Calculated properties

compound; space group; system; method; remark; surface formation energy [J m-2]
La2SnSb3; P-4m2; (111) surface; r²SCAN+rVV10; -; 0.61
tetragonal Nb4BeAs; P4/mcc, tetragonal; (001) face; r2SCAN meta-GGA; -; 2.30
bromellite (beryllium oxide); -; (11-20) face; r²SCAN+rVV10; -; 1.84
hexagonal SrPd5; P6/mmm, hexagonal; (10-10) face; r2SCAN meta-GGA; -; 1.36
tetragonal Sr2ScIrSb2; P-4m2, tetragonal; (001) face; r²SCAN+rVV10; -; 0.45
MgHg; Pm-3m; (110) surface; DFT (PBE); -; 0.51
tetragonal Pd6P; P4/mmm, tetragonal; (001) face; r2SCAN meta-GGA; -; 1.40
tetragonal YTa5Ru4; P4/mmm, tetragonal; (001) face; r2SCAN meta-GGA; -; 1.48
hexagonal RbPt; P63/mmc, hexagonal; (11-20) face; DFT (PBE); perhaps lowered by a distortion; 0.31
triclinic RbIn3Br4; P-1, triclinic; (01-1) face; r²SCAN+rVV10; -; 0.21
cubic Ac2NiCu; Fm-3m, cubic; (110) face, spin-unpolarized; r2SCAN meta-GGA; -; 0.68
tetragonal CsMgPt5Bi2; P4/mmm, tetragonal; (001) face; r²SCAN+rVV10; -; 0.34